HSE06 hybrid DFT predicts that H_i in xenotime ErPO4 (remark: further charges may be stable; 4f levels left out) has a transition level above valence band (+1/-1) of 4.99 eV and a transition level below conduction band (+1/-1) of 3.10 eV. HSE06 hybrid DFT predicts that Vac_Zn in Zn2NaRbP2 [No. 164] has a transition level above valence band (+2/-1) of 0.37 eV, a transition level below conduction band (+2/-1) of 1.24 eV, a transition level above valence band (-1/-2) of 0.88 eV and a transition level below conduction band (-1/-2) of 0.73 eV. HSE06 hybrid DFT gives Mg_Ga in Ga3InN4 [No. 8] (site 2a at 0.75 0 0.09) a transition level above valence band (0/-1) of 0.07 eV and a transition level below conduction band (0/-1) of 2.11 eV. HSE06 hybrid DFT gives N_O in beta-TiBa2O4 (site 4e at 0.28 0.01 0.57) (remark: further charges may be stable) a transition level above valence band (+3/+2) of 1.47 eV, a transition level below conduction band (+3/+2) of 4.30 eV, a transition level above valence band (+2/+1) of 1.68 eV, a transition level below conduction band (+2/+1) of 4.08 eV, a transition level above valence band (+1/0) of 2.47 eV and a transition level below conduction band (+1/0) of 3.29 eV.